Computed values

r²SCAN predicts that V5WSi2 [Pmn21] has a V/N of 13.1 Å3/atom. r²SCAN predicts that YHfN₂Cl [P3m1] has a V/N of 17.5 Å3/atom. r2SCAN+rVV10 gives Li₂HgSiSe₄ [I4̄2m] a V/N of 23.7 Å3/atom. r²SCAN predicts that GaAl₂P₃ [Amm2] has a V/N of 21.1 Å3/atom.